First-principles data

Cd2Sn2Sb3As (C2) | r2SCAN+rVV10 | average phonon frequency ⟨ω⟩: 121 1/cm | Debye temperature from the mean phonon frequency: 231 K | max. phononic bandgap width: 10 1/cm | vibrational energy at 0 K: 22.4 meV/atom | gravimetric heat capacity at constant volume (298 K): 0.213 J/(g K)
half-Heusler NbIrSn | DFT (r2SCAN) | Fröhlich coupling constant α for electrons: 0.196 | electron polaron binding energy: 5.8 meV | polaron-renormalized electron effective mass: 0.26 m₀ | effective longitudinal optical phonon frequency: 30 meV
Mn15O20Br6 (Fm-3m) | r2SCAN+U | vibrational free energy F_vib at T = 50 K: 63 meV/atom | vibrational free energy F_vib at T = 100 K: 61 meV/atom | vibrational free energy F_vib at T = 200 K: 51 meV/atom | vibrational free energy F_vib at T = 298 K: 33 meV/atom | vibrational free energy F_vib at T = 600 K: -58 meV/atom | vibrational free energy F_vib at T = 1000 K: -234 meV/atom
TaO2 (I41/a), at 600 K | DFT (r2SCAN) | lattice contribution to the thermal conductivity parallel to a: 3.9 W/m·K | b-direction phonon thermal conductivity kph: 3.9 W/m·K | c-axis lattice thermal conductivity: 5.6 W/m·K
BaCeN2 (P63/mmc) | DFT (r2SCAN) | Ba root mean square displacement (1D RMSD) at 0 K: 0.037 Å | Ce root mean square displacement (1D RMSD) at 0 K: 0.032 Å | N root mean square displacement (1D RMSD) at 0 K: 0.069 Å
Ga4GeSb2Te (I-42m), holes | HSE06 with spin–orbit coupling | S at carrier concentration 1e+18 cm⁻³ and T = 600 K: 495 μV/K | S at carrier concentration 1e+19 cm⁻³ and T = 600 K: 304 μV/K | S at carrier concentration 1e+20 cm⁻³ and T = 600 K: 140 μV/K
BaAu2O4 (I41/a), holes | r2SCAN with spin–orbit coupling (remark: The holes are so heavy that they may hop rather than move in bands, which the calculation assumes) | S at carrier concentration 1e+18 cm⁻³ and T = 900 K: 864 μV/K | S at carrier concentration 1e+19 cm⁻³ and T = 900 K: 667 μV/K | S at carrier concentration 1e+20 cm⁻³ and T = 900 K: 469 μV/K | S at carrier concentration 1e+21 cm⁻³ and T = 900 K: 272 μV/K
GaAl4Sb5 (Imm2) | DFT (r2SCAN) | temperature coefficient of the valence band edge at 300 K (fixed lattice): 0.17 meV/K | zero-point renormalization of the valence band maximum at fixed lattice parameters: 22 meV | valence band edge shift at 300 K (fixed lattice): 59 meV